Calculated properties

At the PBEsol level, CaIrS6Sr2 in #14 shows a wavenumber of the lowest-lying optical phonon at the Brillouin zone centre (negative if imaginary) of -44.30 1/cm.

According to PBEsol+DMFT, ZrPdNiAl in P-6m2 has a maximum dynamically screened moment of a d shell in the paramagnetic state of 0.055 μB, a highest instantaneous on-site magnetic moment of the d electrons of 1.017 μB and a quasiparticle mass renormalization of 1.070.

According to HSE12s, Au6ScZn in #12 (C2/m-ordered) has a N(E) within ~0.4 eV of EF of 0.333 states/eV per atom.

At the rev-vdW-DF2 level, HfSe2Te2Zr in #10 shows a compression modulus of 30 GPa.

According to HSE06, In3P2Sb in P31m has a theoretical lowest direct bandgap of 0.427 eV.

According to SevenNet-0 (machine-learned potential), Mo6Nb5Ta in #71 (under biaxial strain of +3% in the (100) plane) has a volume per atom of 17.3 Å³/atom.

At the r²SCAN+D3(BJ) level, C6H14Fe2N4O4Te2 in #2 (remark: doubtful) shows an electron effective mass m* of 7.09 mₑ.

According to r²SCAN+rVV10, PbS2Se2W in #156 has a N(E) within ~0.2 eV of EF of 0.334 states/eV per atom.

According to r²SCAN, IrMgRuSn in #216 has a compression modulus of 189 GPa.

According to mBEEF, SnSiAs2 in I-42d has a formation energy of 0.13 eV per atom.

At the TM level, potassium cyanide in #160 shows an electron effective mass m* of 0.89 mₑ.

At the SevenNet-0 (machine-learned potential) level, AlInO3 in #221 shows a formation energy of -1.89 eV per atom.